{"formula": "trigonal Zr6CN2", "sg": "P-31m", "case": "(2-1-11) slab", "xc": "r²SCAN", "workfunction [eV]": 3.42}
{"formula": "monoclinic La3HgO2", "sg": "C2/m", "case": "(001) slab", "xc": "r²SCAN", "workfunction [eV]": 2.91}